Simulation summary

| Compound | Space group | Functional | Remark | Enthalpy of mixing ΔH_mix from the R3 end members YInGa₂O₆ and YInAl₂O₆ [meV per atom] |
|---|---|---|---|---|
| YInAlGaO₆ | R3 | DFT-r2SCAN | doubtful: it includes the strain energy of another functional's geometry | -4.056 |